Simulation summary

crystal	case	functional	remark	net Mo growth per cycle (100 °C) [atoms/nm²]	net Si growth per cycle (100 °C) [atoms/nm²]
thermal atomic layer deposition of Mo3Si from Mo(C6H6)2, followed by SiCl4 and then H2, on the Si-terminated Mo3Si(110) surface	doses: 10 Pa for 2 s then 100 Pa for 10 s then 100 Pa for 10 s, with 5 s purges	a mean-field microkinetic model on rev-vdW-DF2 (worse than guessing on published processes)	this model missed its lab check; the model has no sink for the precursor's carbon, so any that stays limits growth; some by-products' volatility is assumed; no growth of Mo3Si, with solid SiC favoured; that may be false, as this functional puts deposition too far uphill; not yet steady; the lack of growth may be false, as a ligand can't leave in the model	0.00	0.00